{"compound": "LaYP2", "space_group": "P4/mmm, #123", "method": "MS2", "remark": "doubtful: it includes the strain energy of another functional's geometry", "ΔH_mix relative to LaP (Fm-3m) and YP (Fm-3m) [meV per atom]": 49.85}